Calculated properties

At the r²SCAN level, Ti at the symmetric [1-100] tilt grain boundary with (11-21) boundary plane in hcp Ru (substituting on the most compressed Ru site, one solute atom per 0.84 nm²) (remark: this method missed its lab check) shows an impurity segregation energy with respect to the substitutional position in bulk Ru (negative = attractive) of -0.13 eV.
According to r²SCAN, P segregant at the N-terminated Ru(0001)/TiN(111) coincidence interface (substituting for Ru 1.4 Å from the interface plane, one solute atom per 1.01 nm², matched at 16:13 surface cells, rotated by 13.9°, TiN strained by 0.3% and 0.3%) (remark: not checked against measurements; an idealized interface, with no sites tried inside the TiN) has an impurity segregation energy with respect to the substitutional position in bulk Ru (negative = attractive) of -0.78 eV.